First-principles data

r2SCAN+SOC gives the (001) surface of PdAg2 [I4/mmm] (11.8 Å film) an electronic DOS in a window of about ±0.2 eV centered on the Fermi energy of 0.352 states/eV per atom. MACE-MPA-0 (machine-learned potential) gives Pb4Sn2S2TeSe3 [Amm2] a formation enthalpy of -0.46 eV per atom. DFT (PBEsol) predicts that a (001) film of Ir2NiGe4 (about 11 Å thick (on the ordered crystal's own axes)) has an electron work function of 4.77 eV. HSE06 hybrid DFT gives a (010)-oriented LaCuO3 surface [Pbcm] (thickness t = 19.0 Å) a mean NN distance of 1.938 Å, a slab thickness between the outermost nuclei of 16.87 Å and a minimum nearest-neighbour distance of 1.790 Å. DFT (PBEsol) predicts that Vac_Cu[0] in ScCu2Si2 [I4/mmm] (25-atom cell, chemical potentials of the pure elements) has an E_form of 1.00 eV. rigid-ion Morse (force field) gives Mg8SiGe3O16 [Pm] a shear modulus (VRH average) of 51.02 GPa, a Hill-averaged Young's modulus of 133.2 GPa, a highest Γ-point phonon frequency of the simulation cell of 898.4 cm-1, an excess enthalpy over a mechanical mixture of Pnma Mg2SiO4 and Pnma Mg2GeO4 of 2.911 meV atom⁻¹, a Poisson's ratio (Voigt–Reuss–Hill average) of 0.306 and a speed of sound (longitudinal, polycrystalline) of 6.977 km/s. DFT-LDA gives a (10-11)-oriented Au4InGa2 surface [R-3m] (thickness t = 7.3 Å) an electronic DOS in a window of about ±0.2 eV centered on the Fermi energy of 0.388 states/eV per atom. r2SCAN meta-GGA gives N substituting for O in CuRh2O4 [Fd-3m] (1 in 16) (remark: doubtful: the cells may differ in a second way, such as a distortion that only some of them made, so their differences needn't come from the stated change) a substitution energy E_sub of 2.34 eV.